Computed values

r²SCAN predicts that Pd$_2$Be$_{11}$ in R3m, #160 has a crystal density of 4.46 g/cm³, an E$_{hull}$ (compound itself excluded from the hull) of 31 meV per atom, a cohesive energy of 4.11 eV per atom and a N(E$_F$) of 0.10 per eV per atom.
r2SCAN+rVV10 predicts that RbW$_2$SbO$_8$ in Cc, #9 has a crystal density of 6.98 g/cm³, an E$_{hull}$ (compound itself excluded from the hull) of 25 meV per atom and a cohesive energy of 5.79 eV per atom.